K<sub>2</sub>La<sub>2</sub>Si<sub>3</sub>O<sub>10</sub> (I4/mmm)
functional: MACE-MPA-0 (machine-learned potential)
bulk modulus: 119 GPa

SiGe (Cm)
functional: Tersoff (force field)
bulk modulus: 86 GPa

SrMgSe<sub>2</sub> (R-3m)
functional: PET-OMat-S+D3(BJ) (machine-learned potential)
bulk modulus: 54 GPa

InGa<sub>2</sub>P<sub>3</sub> (P6<sub>3</sub>mc)
functional: DFT-PBE
bulk modulus: 68 GPa

AgSi<sub>4</sub> (Fmmm)
functional: PET-MAD-S 1.6 (machine-learned potential)
bulk modulus: 92 GPa

Mg<sub>2</sub>C (Fm-3m)
functional: DFT-r2SCAN
bulk modulus: 100 GPa
measured: bulk modulus 87 GPa (cubic)

PtPdNi2 (R3m)
functional: MACE-MPA-0 (machine-learned potential)
bulk modulus: 202 GPa

Ni<sub>3</sub>MgO<sub>4</sub> (Pm-3n)
functional: DFT-PBE
bulk modulus: 194 GPa

TlInN<sub>2</sub> (P3m1)
functional: PET-MAD-S 1.6 (machine-learned potential)
bulk modulus: 117 GPa

AuAg<sub>3</sub>Sn<sub>4</sub> (C2/m)
functional: MACE-MPA-0 (machine-learned potential)
bulk modulus: 53 GPa

CoRuGeSi (Pmn2<sub>1</sub>)
functional: SevenNet-0 (machine-learned potential)
bulk modulus: 154 GPa

InAlBN3 (Cm)
functional: PET-OMAD-S+D3(BJ) (machine-learned potential)
bulk modulus: 214 GPa

frohbergite (FeTe<sub>2</sub>)
functional: PET-MAD-S 1.6 (machine-learned potential)
bulk modulus: 93 GPa

rock-salt HfN (Fm-3m)
functional: revPBE
bulk modulus: 261 GPa
measured: bulk modulus 306 GPa (rock salt, from single-crystal elastic constants)

Ru<sub>4</sub>Ge<sub>3</sub>Si (R3)
functional: PET-OMat-S (machine-learned potential)
bulk modulus: 172 GPa

Hf<sub>3</sub>BC<sub>2</sub> (I4/mmm)
functional: PET-OMAD-S (machine-learned potential)
bulk modulus: 220 GPa

In<sub>4</sub>Te<sub>2</sub>SeS (Cm)
functional: PET-OMAD-S+D3(BJ) (machine-learned potential)
bulk modulus: 32 GPa

MnPtAl<sub>4</sub> (I4/mmm)
functional: SevenNet-0 (machine-learned potential)
bulk modulus: 104 GPa

CaMgAsCl (Pmm2)
functional: DFT (LDA)
bulk modulus: 46 GPa

wurtzite BN
functional: DFT (LDA)
bulk modulus: 394 GPa
measured: bulk modulus 390 GPa (wurtzite, angle-dispersive XRD)

TiN (Fm-3m), on the lattice of InN
functional: DFT-PBEsol
bulk modulus: 57 GPa
measured: unstrained TiN (rock-salt, Fm-3m): bulk modulus 318 GPa

wurtzite AlAs (P6<sub>3</sub>mc), constrained to the GaAs lattice
functional: DFT-PBEsol
bulk modulus: 75 GPa
measured: unstrained AlAs (zincblende, F-43m): bulk modulus 77 GPa

Ta<sub>3</sub>Zr<sub>2</sub>C<sub>5</sub> (I4/mmm)
functional: PET-MAD-S 1.6 (machine-learned potential)
bulk modulus: 236 GPa

AlSb (Pa-3)
functional: MACE-MPA-0 (machine-learned potential)
bulk modulus: 49 GPa
measured: AlSb (F-43m): bulk modulus 58.17 GPa